First-principles data

## SrY2F8 (C2/m)
PET-MAD-S 1.6 (machine-learned potential) results
bulk modulus B_0: 90 GPa

## YZrIr2Al (I-4m2), +2.4% uniaxial strain along [001]
DFT (PBEsol) results
remark: doubtful
energy difference ΔE with respect to the unstrained lattice: 5.013 meV per atom

## V5WN6 (P-62m)
r2SCAN meta-GGA results
enthalpy of formation: -1.25 eV atom⁻¹

## Ta3VPd4 (I4mm)
DFT (PBEsol) results
bulk modulus B_0: 220 GPa